Calculated properties

## amorphous InGaZnO4 of low density (5.24 g/cm³), O atom (bonded to 2 Ga at 1.76 to 1.79 Å), defect-free, quenched sample 3
LAK on r²SCAN geometries results
remark: such values missed their lab check; a learned potential made the glass
C_Q(¹⁷O): -4.95 MHz